- HgZn3Se4 (mercury zinc selenide) in #156, (11-20) facet, 4.1 Å thick film: DFT (PBEsol) calculated E_g 2.27 eV